DFT results

compound; space group; case; functional; energy to give off solid SiI4 [eV per formula unit of SiI₄]; first-step weight loss due to SiI4 release [%]; energy to give off solid SiS2 [eV per formula unit of SiS₂]; first-step weight loss due to SiS2 release [%]
Li6SiS4I2; P1; species: SiI4 SiS2; DFT (r2SCAN); 2.94; 59.3; 0.76; 20.4